DFT results

DFT (r2SCAN) gives a vacancy of O next to interstitial H in monoclinic ZrO2 (space group P21/c) (charge +1, on the O site with 3 Zr at 2.05 to 2.16 Å) (remark: such values missed their lab check, which had only other elements; the H fills the vacancy) a defect-induced change in the 3d binding energy of one zirconium atom 2.1 Å from the center of the defect (initial-state model, relative to the perfect crystal) of 0.26 eV, an initial-state Zr 3d ΔBE referenced to the defect-free host (1 atom, distance to defect center 2.2 Å, algebraic minimum over 2 nonequivalent sites at that distance) of 0.21 eV, an initial-state chemical shift of the zirconium 3d binding energy, referenced to the perfect lattice, for the atom with the higher value of 2 distinct kinds lying 2.2 Å from the centre of the defect of 0.39 eV and a defect-induced change in the 3d binding energy of one zirconium atom 3.6 Å from the center of the defect (initial-state model, relative to the perfect crystal) of 0.16 eV.